Calculated properties

| Compound | Symmetry | Method | Partial DOS of Sc 3d states at E_F per eV and Sc atom | Partial DOS of Cu 3d states at E_F per eV and Cu atom | Partial DOS of Ga 4s states at E_F per eV and Ga atom | Partial DOS of Ga 4p states at E_F per eV and Ga atom |
|---|---|---|---|---|---|---|
| Sc3Cu2Ga9 | Immm, #71 | r²SCAN | 0.91 | 0.12 | 0.061 | 0.17 |